Calculated properties

compound & symmetry & theory & result & experiment \\
\hline
BiZnAsBr₂ & No. 6 & r2SCAN+D4 & density-of-states mass of the electrons 0.16 mₑ; electrons' least distance to the next band, among the states near their edge 0.62 eV; electron mass in the lightest direction 0.13 mₑ; electron mass in the heaviest direction 0.26 mₑ; electrons' distance to the next band at their edge 0.75 eV; density-of-states mass of the holes 0.90 mₑ & - \\
rocksalt manganous oxide & No. 225 & r2SCAN meta-GGA & density-of-states mass of the electrons 0.33 mₑ; electron mass in the lightest direction 0.33 mₑ; electron mass in the heaviest direction 0.33 mₑ; electrons' distance to the next band at their edge 1.75 eV; density-of-states mass of the holes 3.07 mₑ; hole mass in the lightest direction 1.43 mₑ & - \\
Li2SrNb2O7 & I4/mmm & r2SCAN meta-GGA & density-of-states mass of the electrons 1.23 mₑ; electron mass in the lightest direction 0.31 mₑ; electrons' distance to the next band at their edge 0.09 eV; density-of-states mass of the holes 4.21 mₑ; hole mass in the lightest direction 2.32 mₑ; hole mass in the heaviest direction 6.48 mₑ & - \\
AlGeSe & No. 166 & r2SCAN+rVV10 & density-of-states mass of the electrons 1.74 mₑ; electron mass in the lightest direction 0.49 mₑ; electron mass in the heaviest direction 0.77 mₑ; electrons' distance to the next band at their edge 0.31 eV; density-of-states mass of the holes 1.61 mₑ; hole mass in the lightest direction 0.27 mₑ & - \\
ordered Na₀.₅Li₀.₅AgO & No. 72 & r2SCAN meta-GGA & density-of-states mass of the electrons 1.299 mₑ; electron mass in the lightest direction 0.698 mₑ; electron mass in the heaviest direction 1.569 mₑ; electrons' distance to the next band at their edge 1.27 eV; density-of-states mass of the holes 0.932 mₑ; hole mass in the lightest direction 0.384 mₑ & - \\
double perovskite La₂FeCrO₆ & No. 148 & r2SCAN+U & density-of-states mass of the electrons 9.25 mₑ; electrons' least distance to the next band, among the states near their edge 0.00 eV; electron mass in the lightest direction 4.44 mₑ; electron mass in the heaviest direction 4.45 mₑ; electrons' distance to the next band at their edge 0.22 eV; density-of-states mass of the holes 6.19 mₑ & - \\
Tl₂CoFeO₆ & No. 146 & r2SCAN+U & density-of-states mass of the electrons 0.21 mₑ; electrons' least distance to the next band, among the states near their edge 1.47 eV; electron mass in the lightest direction 0.33 mₑ; electron mass in the heaviest direction 0.36 mₑ; electrons' distance to the next band at their edge 1.55 eV; density-of-states mass of the holes 3.68 mₑ & - \\
ordered CuI₀.₅Cl₀.₅ & No. 122 & r2SCAN+rVV10 & density-of-states mass of the electrons 0.22 mₑ; electron mass in the lightest direction 0.23 mₑ; electron mass in the heaviest direction 0.23 mₑ; electrons' distance to the next band at their edge 1.87 eV; density-of-states mass of the holes 3.31 mₑ; hole mass in the lightest direction 1.40 mₑ & - \\
Na₃SbO₃ & No. 217 & r2SCAN meta-GGA & density-of-states mass of the electrons 13.04 mₑ; electron mass in the lightest direction 6.20 mₑ; electron mass in the heaviest direction 6.20 mₑ; electrons' distance to the next band at their edge 0.12 eV; density-of-states mass of the holes 18.60 mₑ; hole mass in the lightest direction 6.62 mₑ & - \\
K₂PbO₃ (potassium metaplumbate) & No. 36 & r2SCAN meta-GGA & density-of-states mass of the electrons 0.527 mₑ; electron mass in the lightest direction 0.397 mₑ; electron mass in the heaviest direction 0.64 mₑ; least vertical distance from the electrons' band to the next, near its edge 2.05 eV; density-of-states mass of the holes 12.078 mₑ; hole mass in the lightest direction 4.553 mₑ & - \\
α-MnTe & P63/mmc & r2SCAN+rVV10 & density-of-states mass of the electrons 3.64 mₑ; electron mass in the lightest direction 0.59 mₑ; electron mass in the heaviest direction 2.64 mₑ; electrons' distance to the next band at their edge 1.13 eV; density-of-states mass of the holes 0.63 mₑ; hole mass in the lightest direction 0.21 mₑ & hole mass 0.3 m_e (hexagonal, single crystal, 6e+18 carriers per cm³, 100 K, p-type, from thermopower and resistivity) \\
VSbO₄ (vanadium antimonate) & No. 15 & r2SCAN meta-GGA & density-of-states mass of the electrons 3.97 mₑ; electron mass in the lightest direction 0.68 mₑ; electron mass in the heaviest direction 9.03 mₑ; electrons' distance to the next band at their edge 0.68 eV; density-of-states mass of the holes 2.84 mₑ; hole mass in the lightest direction 0.48 mₑ & - \\
YBiS₂I₂ & No. 25 & r2SCAN+D4 & density-of-states mass of the electrons 1.16 mₑ; electrons' least distance to the next band, among the states near their edge 0.86 eV; electron mass in the lightest direction 0.11 mₑ; electron mass in the heaviest direction 23.35 mₑ; electrons' distance to the next band at their edge 0.94 eV; density-of-states mass of the holes 1.26 mₑ & - \\
InGa2AlSb4 & Pmn21 & r2SCAN+rVV10 & density-of-states mass of the electrons 0.26 mₑ; electron mass in the heaviest direction 1.60 mₑ; electrons' distance to the next band at their edge 0.11 eV; density-of-states mass of the holes 0.48 mₑ; hole mass in the heaviest direction 1.47 mₑ; electrons' least distance to the next band, among the states near their edge 0.10 eV & - \\
Ca₂Nb₂O₇ (calcium pyroniobate) & No. 227 & r2SCAN meta-GGA & density-of-states mass of the electrons 1.16 mₑ; electron mass in the lightest direction 0.79 mₑ; electron mass in the heaviest direction 0.79 mₑ; electrons' distance to the next band at their edge 0.00 eV; density-of-states mass of the holes 5.06 mₑ; hole mass in the lightest direction 2.78 mₑ & - \\
CrSI & No. 131 & r2SCAN+rVV10 & density-of-states mass of the electrons 0.49 mₑ; electron mass in the lightest direction 0.11 mₑ; electron mass in the heaviest direction 2.00 mₑ; electrons' distance to the next band at their edge 0.26 eV; density-of-states mass of the holes 1.45 mₑ; hole mass in the lightest direction 0.48 mₑ & - \\
AgYS₂ & No. 227 & r2SCAN meta-GGA & density-of-states mass of the electrons 1.343 mₑ; electron mass in the lightest direction 0.871 mₑ; electron mass in the heaviest direction 0.871 mₑ; electrons' distance to the next band at their edge 0.00 eV; density-of-states mass of the holes 3.689 mₑ; hole mass in the lightest direction 0.68 mₑ & - \\
LiAsTe₂ & No. 227 & r2SCAN meta-GGA & density-of-states mass of the electrons 0.83 mₑ; electron mass in the lightest direction 0.22 mₑ; electron mass in the heaviest direction 0.22 mₑ; electrons' distance to the next band at their edge 0.28 eV; density-of-states mass of the holes 1.82 mₑ; hole mass in the lightest direction 0.37 mₑ & - \\
double perovskite Rb₂AgSbCl₆ & - & r2SCAN meta-GGA & density-of-states mass of the electrons 0.912 mₑ; electron mass in the lightest direction 0.367 mₑ; electron mass in the heaviest direction 0.367 mₑ; electrons' distance to the next band at their edge 2.11 eV; density-of-states mass of the holes 1.234 mₑ; hole mass in the lightest direction 0.454 mₑ & - \\
TlLa5Te8 & I-4 & r2SCAN meta-GGA & density-of-states mass of the electrons 0.789 mₑ; electron mass in the lightest direction 0.82 mₑ; electron mass in the heaviest direction 1.16 mₑ; electrons' distance to the next band at their edge 0.14 eV; density-of-states mass of the holes 2.019 mₑ; hole mass in the lightest direction 0.684 mₑ & - \\
Cu₂MgGeSe₄ & No. 31 & r2SCAN+rVV10 & density-of-states mass of the electrons 0.13 mₑ; electron mass in the lightest direction 0.13 mₑ; electron mass in the heaviest direction 0.15 mₑ; electrons' distance to the next band at their edge 0.58 eV; density-of-states mass of the holes 1.05 mₑ; hole mass in the lightest direction 0.34 mₑ & - \\
MgGeO₃ (magnesium metagermanate) & No. 12 & r2SCAN meta-GGA & density-of-states mass of the electrons 0.38 mₑ; electron mass in the lightest direction 0.31 mₑ; electron mass in the heaviest direction 0.43 mₑ; electrons' distance to the next band at their edge 1.99 eV; density-of-states mass of the holes 6.23 mₑ; hole mass in the lightest direction 3.38 mₑ & - \\
SnAs2S & P21/m & r2SCAN+rVV10 & density-of-states mass of the electrons 0.51 mₑ; electron mass in the lightest direction 0.11 mₑ; electron mass in the heaviest direction 0.94 mₑ; electrons' distance to the next band at their edge 0.26 eV; density-of-states mass of the holes 0.92 mₑ; hole mass in the lightest direction 0.41 mₑ & - \\
LiCaAs & No. 62 & r2SCAN meta-GGA & density-of-states mass of the electrons 1.19 mₑ; electron mass in the lightest direction 0.33 mₑ; electron mass in the heaviest direction 1.31 mₑ; electrons' distance to the next band at their edge 0.54 eV; density-of-states mass of the holes 0.49 mₑ; hole mass in the lightest direction 0.23 mₑ & - \\
Li₁₀Hf₂MoN₈ & No. 11 & r2SCAN meta-GGA & density-of-states mass of the electrons 6.17 mₑ; electron mass in the lightest direction 2.72 mₑ; electron mass in the heaviest direction 19.7 mₑ; electrons' distance to the next band at their edge 0.36 eV; density-of-states mass of the holes 1.66 mₑ; hole mass in the lightest direction 0.37 mₑ & - \\
In₃ICl₂ & No. 63 & r2SCAN+rVV10 & density-of-states mass of the electrons 0.64 mₑ; electron mass in the lightest direction 0.36 mₑ; electron mass in the heaviest direction 1.08 mₑ; electrons' distance to the next band at their edge 0.67 eV; density-of-states mass of the holes 0.67 mₑ; hole mass in the lightest direction 0.18 mₑ & - \\
Pb₂Si₅N₈ & No. 31 & r2SCAN meta-GGA & density-of-states mass of the electrons 1.09 mₑ; electron mass in the lightest direction 0.35 mₑ; electron mass in the heaviest direction 2.40 mₑ; electrons' distance to the next band at their edge 0.42 eV; density-of-states mass of the holes 4.12 mₑ; hole mass in the lightest direction 2.18 mₑ & - \\
Zn₃BeS₄ & No. 25 & r2SCAN meta-GGA & density-of-states mass of the electrons 0.26 mₑ; electron mass in the lightest direction 0.24 mₑ; electron mass in the heaviest direction 0.32 mₑ; electrons' distance to the next band at their edge 0.33 eV; density-of-states mass of the holes 1.15 mₑ; hole mass in the lightest direction 0.32 mₑ & - \\
SbAsBr₆ & No. 146 & r2SCAN+D3 & density-of-states mass of the electrons 2.45 mₑ; electron mass in the lightest direction 0.852 mₑ; electron mass in the heaviest direction 1.20 mₑ; electrons' distance to the next band at their edge 0.34 eV; density-of-states mass of the holes 0.746 mₑ; hole mass in the lightest direction 0.707 mₑ & - \\
KTe₂O₆ & No. 12 & r2SCAN meta-GGA & density-of-states mass of the electrons 1.21 mₑ; electron mass in the lightest direction 0.92 mₑ; electron mass in the heaviest direction 1.85 mₑ; electrons' distance to the next band at their edge 0.91 eV; density-of-states mass of the holes 6.65 mₑ; hole mass in the lightest direction 2.97 mₑ & - \\
β-divanadium pentoxide & - & r2SCAN+rVV10 & density-of-states mass of the electrons 2.61 mₑ; electron mass in the lightest direction 0.55 mₑ; electrons' distance to the next band at their edge 0.15 eV; density-of-states mass of the holes 5.16 mₑ; hole mass in the lightest direction 2.55 mₑ; hole mass in the heaviest direction 5.14 mₑ & - \\
BaSn₂V₂O₈ & No. 166 & r2SCAN meta-GGA & density-of-states mass of the electrons 5.26 mₑ; electron mass in the lightest direction 1.92 mₑ; electron mass in the heaviest direction 4.13 mₑ; electrons' distance to the next band at their edge 0.06 eV; density-of-states mass of the holes 2.49 mₑ; hole mass in the lightest direction 1.56 mₑ & - \\